Simulation summary

According to DFT-LDA, a free-standing 2D crystal of Bi3SbTe6 in Cm, No. 8 (3 layers) has an ionization potential of 5.09 eV.
According to PBE+D3(BJ), a free-standing 2D crystal of ZrSn3Se8 in P-3m1, No. 164 (1 layer) has an ionization potential of 5.94 eV.